DFT results

When an In atom (bonded to 6 O; 3.98 Å from the defect) at an O vacancy holding two H (charge 0; as two H on metals; the missing O was bonded to 3 In and 1 Zn; nearest metals In at 2.1 Å, In at 2.3 Å, Zn at 2.3 Å, In at 2.4 Å and Zn at 2.9 Å) in InGaZnO$_{4}$ (amorphous) is calculated with LAK on r2SCAN geometries (remark: such values missed their lab check, which had only other elements; a learned potential made the glass; includes a lasting rearrangement of the glass), the nuclear quadrupole interaction constant C_Q(¹¹⁵In) is -117 MHz.